Zn$_{2}$CaRb$_{2}$Se$_{2}$S$_{2}$ (space group Cm, monoclinic); r2SCAN+D4; average volume per atom 26.3 A^3/atom
scandium selenide (Sc$_{8}$Se) (space group P$\bar{6}$2m, hexagonal), neutral vacancy on the Sc sublattice (12-fold site), supercell of 27 atoms; DFT (LDA); density of states N(E) averaged over approximately E$_{F}$ ± 0.4 eV 1.310 states/eV per atom
palladium nickel fluoride (Pd$_{2}$NiF$_{8}$) (space group C2/m, monoclinic), (100) slab, 4.5-Å-thick slab; MACE-MPA-0 (machine-learned potential) (remark: not the ground state); surface energy 0.84 J/m²
chromium tungsten nitride (CrWN$_{2}$) (space group Cm, monoclinic), Al atom occupying a Cr lattice site, sublattice concentration 1/8; hybrid DFT (HSE06) (remark: doubtful: it includes the strain energy of another functional's geometry); ΔE$_{sub}$ -0.33 eV